Calculations on AlZn2Y (space group P63/mmc) with HSE06 hybrid DFT yield an enthalpy of formation of -0.4 eV/atom. With DFT (PBEsol), we obtain for PtAgCu6 (space group P4/mmm) an enthalpy of formation of 0.0 eV/atom. With optB86b-vdW, we obtain for Cu3Pt2Ni (space group P3m1) (remark: doubtful: it includes the strain energy of another functional's geometry) an enthalpy of formation of 0.0 eV/atom. Calculations on SrGe3Te4 (space group Pm) with DFT (PBEsol) yield an enthalpy of formation of -0.5 eV/atom.